| Compound | System | Method | Remark | Result |
|---|---|---|---|---|
| hydroxylated MgO(111) substrate with 13.1 × 10¹⁴ bridging OH groups/cm² | C atom (bonded to 2 H, C and Zn; one of 2 alike) of intact adsorbed ZnEt2, 1.09 nm⁻² coverage | PBEsol ΔSCF on r2SCAN+rVV10 geometries | not checked against measurements | core-level binding-energy shift of C 1s with respect to C bonded to 2 H, C and Zn in ZnEt2 vapor -2.71 eV |
| amorphous SiO₂ with 4.1 OH groups/nm² | C atom (in a molecule with no bond to the surface; bonded to 3 F and C; one of 2 alike) of intact adsorbed hexafluoroacetylacetone (enol), 0.69 nm⁻² coverage | r2SCAN ΔSCF on r2SCAN+rVV10 geometries | not checked against measurements; one small patch, and a learned potential made the glass; the surface is metastable, as it has a lower form | C 1s BE shift relative to the free Hhfac molecule (C bonded to 3 F and C), 2-atom average -0.53 eV; initial-state part of the C 1s shift (relative to C bonded to 3 F and C in gaseous Hhfac, a mean over 2 such atoms) 0.04 eV; final-state (screening) part of the C 1s shift (relative to C bonded to 3 F and C in gaseous Hhfac, a mean over 2 such atoms) -0.57 eV |
| bare (110)-oriented molybdenum surface | C atom (bonded to O and 2 C; one of 2 alike) of intact adsorbed Ru(acac)3, 0.65 nm⁻² coverage | r2SCAN ΔSCF on r2SCAN+rVV10 geometries | not checked against measurements; partly dissociated, with a bond stretched by over 18%; at best metastable, as a reacted form is lower; a charge-transfer final state, so the main line may lie higher | XPS chemical shift of C 1s vs. C bonded to 4 H in CH₄(g) (adsorbate-free surface work function added) -0.20 eV; final-state (FS) term of the C 1s CLS (ref. C bound to 4 H in CH₄ gas, adsorbate-free surface WF added) -4.27 eV |
| O-precovered Ru(0001) (0.25 ML, hcp sites, 2×2) | C atom (in C13H17HfO; bonded to 3 C and Hf; one of 2 alike) of reacted Hf(MeCp)2Me(OMe) (split into C13H17HfO (on O) and CH3 (on Ru)), 0.57 nm⁻² coverage | PBEsol ΔSCF on r2SCAN+rVV10 geometries | not checked against measurements; other products may be lower | core-level C 1s binding-energy shift (relative to C bonded to 3 C and Hf in gaseous Hf(MeCp)2Me(OMe), after adding the adsorbate-free surface's work function) -0.05 eV |
| hydroxylated (1̄11) face of monoclinic-phase ZrO₂ bearing 4.5 bridging OH groups per square nanometer | C atom (in C5H7O2; bonded to O and 2 C; one of 2 alike) of reacted acetylacetone (enol) (split into C5H7O2 (on Zr) and H (on O)), 0.75 nm⁻² coverage | PBEsol ΔSCF on r2SCAN+rVV10 geometries | not checked against measurements; other products may be lower; less sure, as electrons probably drifted into a level that the hole pulls down | C 1s XPS chemical shift vs. C bonded to O and 2 C in gaseous acetylacetone, C–O 1.25 Å, C–C 1.43–1.50 Å -1.22 eV |
| fluorinated monoclinic HfO₂(001) surface with 7.6 bridging F atoms per nm² | C atom (in C6H15O3Si; bonded to 2 H, O and C; one of 3 alike) of reacted Si(OEt)4 (split into C6H15O3Si (on Hf and O) and C2H5O (on Hf)), 0.95 nm⁻² coverage | PBEsol ΔSCF on r2SCAN+rVV10 geometries | not checked against measurements; one of several forms of this termination; the surface is metastable, as it has a lower form; other products may be lower | core-level C 1s binding-energy shift relative to C bonded to 2 H, O and C in gaseous Si(OEt)4 0.12 eV |
| pristine AlN(101̄0) | C atom (in C2H6N; bonded to 3 H and N; C-N 1.42 Å) of the adsorbed product of the step Ti(NMe2)4 → Ti(NMe2)3* + NMe2*, 1.08 nm⁻² coverage | HSE06 ΔSCF on r2SCAN+rVV10 geometries | not checked against measurements; the product may have lower forms | core-level C 1s binding-energy shift relative to C bonded to 3 H and N in gaseous Ti(NMe2)4, a mean over 8 such atoms -0.25 eV |
| β-Si3N4(0001) with 6.0 NH2 and 6.0 NH per nm² | C atom (in C12H29N3Ta; bonded to 3 H and C; one of 7 alike) of the adsorbed product of the step N-H* + Ta(NtBu)(NEt2)3 → N-Ta(NtBu)(NEt2)2* + HNEt2, coverage 0.67 per nm² | PBEsol ΔSCF on r2SCAN+rVV10 geometries | not checked against measurements; the product may have lower forms | core-level C 1s binding-energy shift (relative to C bonded to 3 H and C in gaseous Ta(NtBu)(NEt2)3, C-C 1.53 Å) -0.75 eV |
| uncovered (111) face of In₂O₃ in its bixbyite form | C atom (bonded to H and 2 O, and to O of the surface) of intact adsorbed HCOOH, 0.56 nm⁻² coverage | HSE06 ΔSCF on r2SCAN+rVV10 geometries | not checked against measurements; at best metastable, as a reacted form is lower; a bond of the surface opens | ΔEb(C 1s) relative to the C site with bonds to H and 2 O in an isolated HCOOH molecule -2.57 eV |
| amorphous InGaZnO₄ with 6.9 OH groups/nm² | C atom (bonded to 3 H and N; one of 6 alike) of intact adsorbed Ga(NMe2)3, 0.86 nm⁻² coverage | PBEsol ΔSCF on r2SCAN+rVV10 geometries | not checked against measurements; one small patch, and a learned potential made the glass; the surface is metastable, as it has a lower form; a bond of the surface opens | core-level C 1s binding-energy shift (relative to C bonded to 3 H and N in gaseous Ga(NMe2)3) -0.40 eV |
| hydroxylated α-Al2O3(0001), with 15.3 bridging OH per nm² | C atom (in C4H10AlO; bonded to H, O and 2 C) of the adsorbed product of the step O-H* + AlMe2(OiPr) → O-AlMe(OiPr)* + CH4, coverage 0.73 per nm² | PBEsol ΔSCF on r2SCAN+rVV10 geometries | not checked against measurements; the product may have lower forms | C 1s binding energy shift relative to C bonded to H, O and 2 C in gas-phase AlMe2(OiPr) -1.70 eV |
| 4H-SiC (112̄0), clean | C atom (in C2H5O; bonded to 2 H, O and C) of reacted EtOH (split into C2H5O (on Si) and H (on C)), 0.93 nm⁻² coverage | HSE06 ΔSCF on r2SCAN+rVV10 geometries | not checked against measurements; other products may be lower | ΔEB C 1s (ref. C bonded to 2 H, O and C in gaseous EtOH) -1.25 eV |
| bare W(110) | C atom (in C8H13Pt; bonded to H, 2 C and Pt) of reacted Pt(MeCp)Me3 (split into C8H13Pt (on W) and CH3 (on W)), coverage 0.88 per nm² | PBEsol ΔSCF on r2SCAN+rVV10 geometries | not checked against measurements; other products may be lower | core-level C 1s binding-energy shift (relative to C bonded to H, 2 C and Pt in gaseous Pt(MeCp)Me3, C-C 1.43 Å, C-Pt 2.33 Å, after adding the adsorbate-free surface's work function) -0.73 eV |
| pristine (001) facet of C54-type TiSi₂ | C atom (in C3H9Si; bonded to 3 H and Si, and to Ti of the surface) of reacted SiMe3F (split into C3H9Si (on Si and Ti) and F (on Ti)), 0.64 nm⁻² coverage | r2SCAN ΔSCF on r2SCAN+rVV10 geometries | not checked against measurements; the thin slab distorts; the surface is metastable, as it has a lower form; other products may be lower | core-level C 1s binding-energy shift (relative to C bonded to 3 H and Si in gaseous SiMe3F, after adding the adsorbate-free surface's work function) -1.78 eV; initial-state part of the C 1s shift (relative to C bonded to 3 H and Si in gaseous SiMe3F, after adding the adsorbate-free surface's work function) 0.78 eV; final-state (screening) part of the C 1s shift (relative to C bonded to 3 H and Si in gaseous SiMe3F, after adding the adsorbate-free surface's work function) -2.56 eV |
| gaseous ethanethiol (EtSH) | C atom (bonded to 2 H, C and S), molecule in vacuo | all-electron r2SCAN ΔSCF on r2SCAN+rVV10 geometries | - | shift in C 1s core ionisation energy relative to carbon attached to 4 H in CH₄ gas 0.69 eV |
| O/TiN(111) (1 ML in bulk-continuation N sites, 1/3 of the O present as OH) | C atom (in C4H12N, which has no bond to the surface; bonded to 2 H and 2 C; one of 2 alike) of reacted BuNH2 (turned into C4H12N (with H from the slab, with no bond to the surface)), 1.08 nm⁻² coverage | RPBE ΔSCF on r2SCAN+rVV10 geometries | not checked against measurements; an idealized termination; other products may be lower; the hole is probably overscreened in this small cell; a charge-transfer final state, so the main line may lie higher | core-level C 1s binding-energy shift (relative to C bonded to 2 H and 2 C in gaseous BuNH2, a mean over 2 such atoms, after adding the adsorbate-free surface's work function) -0.62 eV |
| bare hexagonal La2O3(0001) | C atom (bonded to H and 2 C; one of 3 alike) of intact adsorbed aniline, coverage 0.83 per nm² | HSE06 ΔSCF on r2SCAN+rVV10 geometries | not checked against measurements; a little less sure, as it converged slowly | C 1s XPS binding-energy shift w.r.t. C bonded to H and 2 C in gas-phase benzenamine, averaged over 3 such atoms -0.28 eV |
| amorphous Ta₂O₅ with 4.7 OH groups/nm² | C atom (in C12H29N3Ta; bonded to 2 H, N and C; one of 4 alike) of the adsorbed product of the step O-H* + Ta(NtBu)(NEt2)3 → O-Ta(NtBu)(NEt2)2* + HNEt2, 0.79 nm⁻² coverage | PBEsol ΔSCF on r2SCAN+rVV10 geometries | not checked against measurements; one small patch, and a learned potential made the glass; the surface is metastable, as it has a lower form; the product may have lower forms | core-level C 1s binding-energy shift (relative to C bonded to 2 H, N and C in gaseous Ta(NtBu)(NEt2)3, a mean over 6 such atoms) -1.36 eV |
| gaseous 1,3-butadiene | C atom (bonded to H and 2 C; one of 2 alike), molecule in vacuo | all-electron r2SCAN ΔSCF on r2SCAN+rVV10 geometries | - | shift in C 1s core ionisation energy relative to carbon attached to 4 H in CH₄ gas -0.03 eV |
| Si0.5Ge0.5(100), with OH on each dimer's Si and H on its Ge, on alternate sides of the row | C atom (in C5H13AlO; bonded to H, O and 2 C) of reacted AlMe2(OiPr) (turned into C5H14AlO2 (with OH from the slab, on Si)), coverage 0.82 per nm² | r2SCAN ΔSCF on r2SCAN+rVV10 geometries | not checked against measurements; one random arrangement of the alloy; other products may be lower; less sure, as electrons probably drifted into a level that the hole pulls down | C 1s binding energy shift relative to C bonded to H, O and 2 C in gas-phase AlMe2(OiPr) -0.87 eV; final-state effect on the C 1s binding-energy shift with respect to C bonded to H, O and 2 C in gaseous dimethylaluminum isopropoxide -1.69 eV |
| Ir(111), with a quarter layer of O in fcc hollows (2×2) | C atom (bonded to 2 H, N and C; one of 2 alike) of intact adsorbed HNEt2, coverage 0.98 per nm² | PBEsol ΔSCF on r2SCAN+rVV10 geometries | not checked against measurements | core-level C 1s binding-energy shift (relative to C bonded to 2 H, N and C in gaseous HNEt2, after adding the adsorbate-free surface's work function) -0.51 eV |
| N-incorporated SiO₂ on 4H-SiC(112̄0) | C atom (bonded to 1 C at 1.65 Å and 3 Si at 1.92 to 1.94 Å; bonded to the added C; 7.0 Å into the 4H-SiC from the other interface) at C on Si's site (charge 0; 6.8 Å into the 4H-SiC from the interface) in a stack | PBEsol ΔSCF on HSE06 geometries | atoms' shifts narrowly missed their lab check; one small model of the interface | EB(C 1s, with defect) − EB(C 1s, same atom without defect) 0.64 eV; initial-state contribution to the C 1s core-level shift relative to the same atom without the defect 0.75 eV; final-state (screening) contribution to the C 1s binding energy shift relative to the same atom in the defect-free structure -0.11 eV |
| gaseous dimethylamine (HNMe2) | C atom (bonded to 3 H and N; one of 2 alike), molecule in vacuo | all-electron r2SCAN ΔSCF on r2SCAN+rVV10 geometries | - | shift in C 1s core ionisation energy relative to carbon attached to 4 H in CH₄ gas 0.55 eV |
| hydroxylated wurtzite ZnO(0001), with 5.6 bridging OH per nm² | C atom (in CHO2; bonded to H and 2 O) of the adsorbed product of the step OH* + HCOOH → O2CH* + H2O, coverage 0.92 per nm² | r2SCAN ΔSCF on r2SCAN+rVV10 geometries | not checked against measurements; the slab has an unscreened polarization field; the product may have lower forms; less sure, as electrons probably drifted into a level that the hole pulls down | ΔEb(C 1s) relative to the C site with bonds to H and 2 O in an isolated HCOOH molecule -3.90 eV; CLS_FS of C 1s with respect to C bonded to H and 2 O in gaseous HCOOH -2.47 eV |
| Br-terminated Si(100)-(2×1) (one Br per dimer atom) | C atom (in C2H6Al; bonded to 3 H and Al; one of 2 alike) of reacted AlMe3 (split into C2H6AlBr (with Br from the slab, with no bond to the surface) and CH3 (on Si)), 0.85 nm⁻² coverage | r2SCAN ΔSCF on r2SCAN+rVV10 geometries | not checked against measurements; other products may be lower | C 1s core-electron binding energy shift (ΔCEBE) relative to C attached to 3 H and Al in an isolated Al(CH3)3 molecule -0.79 eV; C 1s XPS binding energy shift due to initial-state effects, relative to C attached to 3 H and Al in trimethylaluminum (TMA) vapor 0.47 eV; relaxation part of the C 1s core-level binding-energy shift relative to C with 3 H and Al neighbors in isolated gas-phase trimethylaluminum -1.26 eV |
| bare (111)-oriented copper surface | C atom (bonded to 2 H, N and C; one of 4 alike) of intact adsorbed Zr(NEtMe)4, 0.67 nm⁻² coverage | PBEsol ΔSCF on r2SCAN+rVV10 geometries | not checked against measurements | core-level C 1s binding-energy shift (relative to C bonded to 2 H, N and C in gaseous Zr(NEtMe)4, after adding the adsorbate-free surface's work function) -0.34 eV |
| clean β-Ga₂O₃(010) surface | C atom (in C4H10Ga; bonded to 3 H and C; 3.0 Å above the adsorbate-free surface's top heavy atom) of reacted GaEt3 (split into C4H10Ga (on O) and C2H5 (on Ga)), 0.73 nm⁻² coverage | HSE06 ΔSCF on r2SCAN+rVV10 geometries | not checked against measurements; the surface is metastable, as it has a lower form; other products may be lower | carbon 1s core-electron binding energy shift (ΔCEBE) relative to the C site bonded to 3 H and one C in gaseous Ga(C2H5)3 0.41 eV |
| bare Ge(100), with buckled dimers (p(2×2)) | C atom (bonded to 2 O and C) of intact adsorbed EtCOOH, coverage 0.78 per nm² | PBEsol ΔSCF on r2SCAN+rVV10 geometries | not checked against measurements; less sure, as electrons probably drifted into a level that the hole pulls down | C 1s XPS binding-energy shift relative to C bonded to 2 O and C in propionic acid vapor -1.93 eV |
| gaseous butylamine (BuNH2) | C atom (bonded to 2 H, N and C), isolated molecule | all-electron r2SCAN ΔSCF on r2SCAN+rVV10 geometries | - | shift in C 1s core ionisation energy relative to carbon attached to 4 H in CH₄ gas 0.41 eV |
| pristine Cu₂O(111) | C atom (bonded to H and 2 C; one of 3 alike) of intact adsorbed pyridine, 0.81 nm⁻² coverage | r2SCAN ΔSCF on r2SCAN+rVV10 geometries | not checked against measurements; another termination may be more stable; the surface is metastable, as it has a lower form; includes a rearrangement of the slab; less sure, as electrons probably drifted into a level that the hole pulls down | ΔEB(C 1s) vs. C bonded to H and 2 C in pyridine gas, averaged over 3 such atoms -0.01 eV; final-state (screening) part of the C 1s shift (relative to C bonded to H and 2 C in gaseous pyridine, a mean over 3 such atoms) -1.59 eV |